Computed values

Within RPBE + transition-state theory with r²SCAN vibrations, Si2Zr in Cmcm (stoichiometric crystal) (remark: the same calculation in r2SCAN missed its lab check on diffusion in compounds; a lower path may exist) is found to have an activation energy for net-transport (non-tracer) diffusion of whole formula units along the b axis at 300 °C of 6.28 eV, a base-10 logarithm of the formula-unit diffusion coefficient for net, non-tracer transport along [010], in cm²/s, at 100 °C of -82.9, a base-10 logarithm of the formula-unit diffusion coefficient for net, non-tracer transport along [010], in cm²/s, at 300 °C of -53.3 and a base-10 logarithm of the formula-unit diffusion coefficient for net, non-tracer transport along [010], in cm²/s, at 400 °C of -45.1.
AlRe2 in I4/mmm (stoichiometric crystal) was studied in RPBE + transition-state theory with r²SCAN vibrations (remark: the same calculation in r2SCAN missed its lab check on diffusion in compounds; a lower path may exist), where its Arrhenius activation energy of the basal-plane mass-transport diffusion coefficient of complete formula units (not a tracer coefficient) at 300 °C equals 5.05 eV, its log10 of the mass-transport (not tracer) diffusion coefficient of whole formula units in cm²/s at 100 °C in the basal plane equals -67.2, its log10 of the mass-transport (not tracer) diffusion coefficient of whole formula units in cm²/s at 300 °C in the basal plane equals -43.4 and its log10 of the mass-transport (not tracer) diffusion coefficient of whole formula units in cm²/s at 400 °C in the basal plane equals -36.8.